formula & symmetry & system & theory & net moment [μB/atom] \\
\hline
MnCoSi & No. 107 & constrained to the MnCoGe lattice & PBEsol+SOC & 0.96 \\